## gas-phase dissociative ionization e⁻ + NEtMe → C2H5⁺ + NMe + 2 e⁻, parent molecule: ethylmethylaminyl radical
ωB97M-V//ωB97X-D3(BJ) results
remark: not checked against measurements
reaction threshold energy from thermochemistry at 0 K: 11.09 eV

## gas-phase ion-pair formation e⁻ + GeH3(SiMe3) → GeH3⁻ + SiMe3⁺ + e⁻
ωB97M-V//ωB97X-D3(BJ) results
remark: not checked against measurements
reaction threshold energy from thermochemistry at 0 K: 7.69 eV

## gas-phase dissociative electron attachment e⁻ + CH3CF=CH2 → CH2=CF⁻ + CH3, parent molecule: 2-fluoropropene
B2GP-PLYP-D3(BJ)//ωB97X-D3(BJ) results
remark: not checked against measurements
reaction threshold energy from thermochemistry at 0 K: 3.03 eV

## gas-phase dissociative ionization e⁻ + CH2SiMe3 → CH3Si(CH)(CH3)2 + H⁺ + 2 e⁻, parent molecule: trimethylsilylmethyl radical
r²SCAN-D4//ωB97X-D3(BJ) results
remark: not checked against measurements
reaction threshold energy from thermochemistry at 0 K: 17.90 eV

## gas-phase dissociative electron attachment e⁻ + Mo(NtBu)2(OH)2 → Mo(NtBu)(OH)2⁻ + NtBu
ωB97M-V//ωB97X-D3(BJ) results
remark: not checked against measurements
reaction threshold energy from thermochemistry at 0 K: 3.45 eV

## gas-phase DEA reaction GeHFCl2 + e⁻ → GeHFCl + Cl⁻
PBE0-D3(BJ)//ωB97X-D3(BJ) results
remark: not checked against measurements
reaction threshold energy from thermochemistry at 0 K: 0.47 eV

## appearance of Br⁺ from gaseous NbBr2 under electron impact (co-products: NbBr + 2 e⁻)
r²SCAN-D4//ωB97X-D3(BJ) results
remark: not checked against measurements
reaction threshold energy from thermochemistry at 0 K: 16.15 eV

## reaction MoCl2(CO)(g) + e⁻ → MoCl2⁺(g) + CO(g) + 2e⁻
B2GP-PLYP-D3(BJ)//ωB97X-D3(BJ) results
remark: not checked against measurements; a ground state's spin is unsure
reaction threshold energy from thermochemistry at 0 K: 9.64 eV

## dissociative ionization of gas-phase CHF2Br by electron impact to give CHF2⁺ + Br + 2e⁻
CCSD(T)//ωB97X-D3(BJ) results
reaction threshold energy from thermochemistry at 0 K: 11.60 eV

## gas-phase ion-pair formation e⁻ + CF3CF=CHF → CF3CFCH⁺ (rearranged) + F⁻ + e⁻, parent molecule: (Z)-1,2,3,3,3-pentafluoropropene
CCSD(T)//ωB97X-D3(BJ) results
remark: not checked against measurements
reaction threshold energy from thermochemistry at 0 K: 9.81 eV

## dissociative ionization of gaseous Rh(NH3) by electron impact yielding Rh⁺ + NH3 + 2 e⁻
ωB97M-V//ωB97X-D3(BJ) results
remark: not checked against measurements; an atom's spin-orbit lowering may be too small
reaction threshold energy from thermochemistry at 0 K: 8.15 eV

## the gas-phase dissociative electron attachment e⁻ + SnH3F → SnH2F⁻ + H
r²SCAN-D4//ωB97X-D3(BJ) results
remark: not checked against measurements
reaction threshold energy from thermochemistry at 0 K: 0.77 eV

## the gas-phase dissociative ionization e⁻ + CoCl2(NH3) → CoCl2⁺ + NH3 + 2 e⁻
r²SCAN-D4//ωB97X-D3(BJ) results
remark: not checked against measurements
reaction threshold energy from thermochemistry at 0 K: 11.06 eV

## the gas-phase ion-pair formation e⁻ + CHF=CF → C2F2⁺ + H⁻ + e⁻, parent molecule: 1,2-difluorovinyl radical
ωB97M-V//ωB97X-D3(BJ) results
remark: not checked against measurements
reaction threshold energy from thermochemistry at 0 K: 12.78 eV

## the gas-phase dissociative ionization e⁻ + C2F4 → C2F3 + F⁺ + 2 e⁻, parent molecule: tetrafluoroethylene
CCSD(T)//ωB97X-D3(BJ) results
reaction threshold energy from thermochemistry at 0 K: 22.74 eV

## gas-phase dissociative ionization e⁻ + GeH(OMe)3 → Ge(OMe)3⁺ + H + 2 e⁻
r²SCAN-D4//ωB97X-D3(BJ) results
remark: not checked against measurements
reaction threshold energy from thermochemistry at 0 K: 10.46 eV

## gas-phase dissociative ionization e⁻ + CMe → C + CH3⁺ + 2 e⁻
CCSD(T)//ωB97X-D3(BJ) results
remark: not checked against measurements
reaction threshold energy from thermochemistry at 0 K: 13.42 eV

## dissociative ionization of gas-phase BCl3(OH2) by electron impact to give BCl2(OH2)⁺ + Cl + 2e⁻
CCSD(T)//ωB97X-D3(BJ) results
remark: not checked against measurements
reaction threshold energy from thermochemistry at 0 K: 10.63 eV

## gas-phase dissociative ionization e⁻ + Ru(EtCp)(CO)2 → Ru(CO)2 + EtCp⁺ + 2 e⁻
ωB97M-V//ωB97X-D3(BJ) results
remark: not checked against measurements; a ground state's spin is unsure
reaction threshold energy from thermochemistry at 0 K: 12.10 eV

## dissociative electron capture by SiF(SH) in the gas phase giving SiF + SH⁻
ωB97M-V//ωB97X-D3(BJ) results
remark: not checked against measurements
reaction threshold energy from thermochemistry at 0 K: 1.54 eV

## gas-phase dissociative ionization e⁻ + 4-FC6H4NH2 → C6H6N⁺ (SMILES Nc1cc[c]cc1) + F + 2 e⁻, parent molecule: 4-fluoroaniline
ωB97M-V//ωB97X-D3(BJ) results
reaction threshold energy from thermochemistry at 0 K: 13.05 eV

## InH3⁻ + PH3 channel of dissociative attachment to InH3(PH3) in the gas phase
CCSD(T)//ωB97X-D3(BJ) results
remark: not checked against measurements
reaction threshold energy from thermochemistry at 0 K: -0.17 eV

## reaction Ni(PH3)(g) + e⁻ → Ni⁻(g) + PH3(g)
B2GP-PLYP-D3(BJ)//ωB97X-D3(BJ) results
remark: not checked against measurements; the double hybrid and the other functionals disagree
reaction threshold energy from thermochemistry at 0 K: 1.04 eV

## the gas-phase dissociative electron attachment e⁻ + HfOF → HfO⁻ + F
PBE0-D3(BJ)//ωB97X-D3(BJ) results
remark: not checked against measurements
reaction threshold energy from thermochemistry at 0 K: 5.18 eV